DFT results

* tetragonal MoO$_{6}$Re (space group P4mm), Ta atom occupying a Mo lattice site (Ta$_{\mathrm{Mo}}$), 1 in every 4 substituted: GGA-PBEsol average DOS within approximately ±0.4 eV of the Fermi level 0.153 states/eV per atom
* tetragonal La$_{2}$Zn (space group I4/mcm): TPSS average DOS within approximately ±0.4 eV of the Fermi level 1.182 states/eV per atom
* cubic TaW$_{4}$Y (space group F-43m), Zr atom occupying a Ta lattice site (Zr$_{\mathrm{Ta}}$), 1 in every 4 substituted: revTPSS average DOS within approximately ±0.4 eV of the Fermi level 0.534 states/eV per atom
* monoclinic IrPt$_{3}$Si$_{4}$ (space group Pm), neutral Si vacancy (V$_{\mathrm{Si}}$) (site 4 of 4), supercell size: 32 atoms: r²SCAN average DOS within approximately ±0.4 eV of the Fermi level 0.217 states/eV per atom
* Ni$_{3}$SiW$_{2}$ Laves phase, Nb atom occupying a W lattice site (Nb$_{\mathrm{W}}$), Nb doping level: 25%: GGA-PBEsol average DOS within approximately ±0.4 eV of the Fermi level 1.029 states/eV per atom
* tetragonal CGeSi$_{2}$ (space group P-4m2): GFN1-xTB (tight binding) average DOS within approximately ±0.4 eV of the Fermi level 0.111 states/eV per atom, highest Γ-point phonon frequency of the simulation cell 490.4 1/cm
* hexagonal CGe$_{5}$ (space group P-62m), neutral C vacancy (V$_{\mathrm{C}}$), supercell size: 36 atoms: GGA-PBE average DOS within approximately ±0.4 eV of the Fermi level 0.178 states/eV per atom
* orthorhombic ordered Zr$_{0.2}$Ti$_{0.8}$N (space group Immm): GGA-PBEsol average DOS within approximately ±0.4 eV of the Fermi level 0.409 states/eV per atom
* Zr2Ga (space group I4/mcm), Zn substituting for Ga, 1 in 8: GGA-PBEsol average DOS within approximately ±0.4 eV of the Fermi level 1.033 states/eV per atom
* orthorhombic Mo$_{2}$P$_{4}$TaW (space group Amm2): PBEsol+SOC average DOS within approximately ±0.4 eV of the Fermi level 0.453 states/eV per atom
* cubic InLi$_{2}$Pd (space group F-43m), neutral In antisite on the Li site (In$_{\mathrm{Li}}$) (next to 4 In and 4 Li), supercell size: 32 atoms: GGA-PBE average DOS within approximately ±0.4 eV of the Fermi level 0.353 states/eV per atom
* PdSbTe (space group P213): GGA-PBE average DOS within approximately ±0.4 eV of the Fermi level 0.444 states/eV per atom